Computed values

interstitial N2 in amorphous InGaZnO_x (In:Ga:Zn = 2:2:1), site: beside a void, form at q = 0: N2 molecule, metal bonds: none on either N, EC − EF = 0 eV, reference: N2(g)
functional: HSE
remark: a learned potential made the glass; not checked against measurements; without dispersion; one site in one model
E_f (q = 0): 1.47 eV

α-quartz silica [P3_221], F(i)-N(O), charge -1, C1 symmetry, atom: the defect's N, with 2 Si as neighbours
functional: r²SCAN
on-site force constant along the stiffest axis (all other atoms fixed): 43.9 eV/Å²
on-site IFC (intermediate axis, other atoms fixed): 13.4 eV/Å²
on-site IFC (softest axis, other atoms fixed): 7.03 eV/Å²